Calculated properties

According to r²SCAN+D3(BJ)-ATM, the point defect Br_S (site 2 of 3) in Nb₂PdS₆ (space group No. 12) (1 out of 18) has a density of states within about 0.4 eV of the Fermi level of 0.169 states/eV per atom.

According to PBEsol+DMFT, L12 FeNi₃ (space group No. 221) has a largest lasting moment of a d shell in the paramagnet of 2.525 μB and a largest instantaneous moment of a d shell of 2.747 μB.

At the r²SCAN level, the point defect Sc_Nb (site 3 of 3) in pentaniobium trisilicide (space group No. 140) (dopant: Sc, 5%) shows a lattice constant a of 6.595 Å, a lattice constant c of 11.93 Å, a mean distance from the doped site to its 11 nearest neighbours of 2.920 Å and a change in volume per atom of 0.691 %.

At the LDA level, the (10-11) Hf₃N₂ surface (space group No. 167) (d_slab = 6.8 Å) shows a density of states within about 0.2 eV of the Fermi level of 0.610 states/eV per atom.